{"formula": "OH-terminated α-cristobalite SiO2(101) bearing 4.9 single Si–OH groups per square nanometer", "case": "C atom (in C8H14HfNO; bonded to H, 2 C and Hf; one of 5 alike) of the adsorbed product of the step O-Hf(C5H5)(NMe2)2* + MeOH → O-Hf(C5H5)(NMe2)(OMe)* + HNMe2 (earlier: HfCp(NMe2)3 binds at O-H and loses NMe2 as HNMe2), coverage 0.61 per nm²", "xc": "PBEsol ΔSCF on r2SCAN+rVV10 geometries", "remark": "not checked against measurements; the product may have lower forms", "C 1s ΔBE relative to C bound to H, 2 C and Hf in gaseous CpHf[N(CH3)2]3 [eV]": 0.33}